Computed values

AlN(0001) with 75% F coverage relative to the top-layer Al sites, surface Al atom (bonded to 3 N and F; 1.8 Å below the adsorbate-free surface's top heavy atom) beside intact adsorbed BCl3, coverage 1.00 × 10¹⁴ cm⁻²
functional: r2SCAN on r2SCAN+rVV10 geometries
remark: the slab has an unscreened polarization field; a bond of the surface opens
Bader charge of Al (ground state): 2.42 e
Bader charge of Al (with the core hole, counting its charge): 2.68 e

cubic Y2O3 (Ia-3), Al on Y's site next to interstitial H, charge +2, spin 1/2, on the Y site with 6 O at a mean 2.28 Å, about C1 symmetry, nucleus: O with 3 Y at 2.25 to 2.35 Å, with the most spin
functional: DFT-HSE06
principal ¹⁷O hyperfine value (smallest in size): 80.3 MHz
principal ¹⁷O hyperfine value (middle in size): 81.8 MHz
principal ¹⁷O hyperfine value (largest in size): -289 MHz
core-polarization part of the isotropic ¹⁷O hyperfine coupling: 105 MHz